DFT results

LAK on r2SCAN geometries run on non-crystalline In–Ga–Zn oxide with [In]:[Ga]:[Zn] = 3:1:1, In atom (with a share of the trapped electrons; neighbours O at 2.13, 2.19, 2.21 and 2.24 Å; nearest metal In at 2.80 Å; 3.03 Å from the defect) at interstitial H (charge -1; as a hydroxyl; nearest metals Zn at 2.3 Å, In at 2.4 Å, In at 2.5 Å, In at 3.0 Å and In at 3.2 Å) (remark: such values missed their lab check, which had only other elements; a learned potential made the glass; it may ionize in a larger cell; metals trap two of the electrons, and in HSE06 such forms are almost never as stable as charge +1) finished: ¹¹⁵In NMR quadrupolar coupling parameter C_Q = 281 MHz, EFG tensor asymmetry = 0.21
transition-state theory on r2SCAN+rVV10 run on As2Se3 with an amorphous structure, one H2O molecule (remark: not checked against measurements; a learned potential made the glass; may hold only below about 10^3 Pa; uncertain by an order of magnitude or more; a real film may be far more permeable; in some cells one of the path's saddles is unconfirmed, so the barrier may be too low, or a lower path may be missing) finished: log10 of the permeability coefficient in mol/(m·s·Pa) at infinite dilution and 25 °C, median over 5 simulation cells = -20.7
r2SCAN+rVV10 on rev-vdW-DF2 geometries run on bare monoclinic ZrO2(-111), ordered monolayer of the phosphonic acid C6H6F9O3P (R-PO(OH)2 → RPO3H* + H*, R = 1H,1H,2H,2H-perfluorohexyl, H* on a surface anion), 2.25 molecules per nm², 1 per cell (remark: not checked against measurements; protons moved, so the layer isn't quite the equation's product) finished: SAM formation energy per molecule vs the unfunctionalized surface and gas-phase precursor (negative if exothermic) = -4.31 eV
HSE06 (relaxed in HSE06) run on one incorporated water molecule, molecular or as an OH pair, in amorphous Ga-Zn-O with atomic ratio Ga:Zn = 5:1, at a site beside a void where it rests at charge 0 as a whole molecule, with O bonded to Ga at 2.05 Å (remark: a learned potential made the glass; not checked against measurements, and a related check on crystals missed; one site in one model; includes a lasting rearrangement of the glass) finished: E_2OH − E_molecule = 0.44 eV
r²SCAN run on Ru (Fm-3m), under a constant hydrostatic tension of 2 GPa, in tension along [100], other stresses relaxed, stress and strain counted from the hydrostatic state (remark: past the first instability in r2SCAN) finished: length of the most stretched Ru–Ru bond at 7.5% tensile strain = 2.758 Å, length of the most stretched Ru–Ru bond at 10% tensile strain = 2.786 Å, length of the most stretched Ru–Ru bond at 12.5% tensile strain = 2.816 Å, length of the most stretched Ru–Ru bond at 15% tensile strain = 2.847 Å, length of the most stretched Ru–Ru bond at 17.5% tensile strain = 2.878 Å, length of the most stretched Ru–Ru bond at 20% tensile strain = 2.909 Å
r2SCAN+rVV10 run on initially clean Ir(111) after adsorption of 3.9 O atoms per nm², surface area of 0.76 nm² per cell finished: ⟨q_Bader⟩ before modification, surface Ir sites taking up 1 added O = -0.07 e, average Bader charge on surface Ir atoms with 1 added O, after surface modification = 0.22 e, average initial length of the Ir–Ir back bonds left unbroken by the modification, for surface Ir atoms that bond to 1 added O = 2.699 Å, mean d(Ir–Ir) of intact back bonds, post-modification, surface Ir with 1 added O = 2.714 Å
HSE run on cubic Y2O3 (Ia-3), Al on Y's site next to Ca on Y's site, charge 0, spin 1/2, on the Y site with 6 O at a mean 2.28 Å and the Y site with 6 O at a mean 2.28 Å, about C1 symmetry, nucleus: O with 4 Y at 2.23 to 2.35 Å, 2.81 Å from the atom with the most spin (remark: a lower, rearranged state exists) finished: local p-channel spin population (PAW-sphere projection) = 0.041 electrons
HSE06 at r2SCAN's lattice run on β-Ga2O3 (C2/m), Mg on Ga's site next to Si on Ga's site, charge 0, at a 6-fold site of Ga and a 4-fold site of Ga, C1 symmetry, local vibrational mode: the highest of 4, mainly a stretch of O-Si (remark: its lab check passed, but had no case like this) finished: wave number within the harmonic approximation = 940 cm^-1